Computed values

Crystal & Case & Method & Shortest Ag-W contact [Å] & Silver solute charge by Bader partitioning [e] & Expansion normal to the boundary relative to the clean boundary [Å] \\
\hline
Ag segregated to the Σ3 (111)[1$\bar{1}$0] symmetric tilt GB in body-centred cubic W & dopant on W site, 1.44 dopant atoms/nm² & DFT-r2SCAN & 2.90 & -0.43 & -0.01 \\